[TASK] TiO2-II in Pbcn, Ag_Ti defect, 25% Ag substitution: net μ_spin per cell = 0.938 μ_B, highest spin moment of any atom = 0.300 μ_B
[TM] ilmenite ZnSnO3, P_Zn defect, 25% P substitution: net μ_spin per cell = 0.967 μ_B, highest spin moment of any atom = 0.326 μ_B